Simulation summary

At the HSE06 hybrid DFT level, MgTi2C (R-3m) shows a N(E) within ~0.2 eV of EF of 0.371 states/eV per atom and an average vF of 3.759 10⁵ m/s.

At the r²SCAN0 level, monoclinic yttrium aluminum gallium nitride YAl2GaN4 (Pm) shows a calculated band-gap energy of 4.4 eV.

At the DFT (PBEsol) level, tetragonal cesium thallium bromide Cs4TlBr5 (I4) ((001) biaxial strain, ε = +0.5%) shows a strain energy per atom of 0.232 meV/atom and an average in-plane normal stress (+ tensile, − compressive) of 0.166 GPa.

At the r2SCAN meta-GGA level, tetragonal Au2Ag3 intermetallic (I4/mmm) (at p = 3 GPa) shows an a of 3.392 Å, a cell length c of 14.88 Å, a volumetric mass density of 13.91 g/cm3, an average distance from each atom to its closest neighbor of 2.822 Å and an average distance from the Ag site to its first coordination shell of 2.966 Å.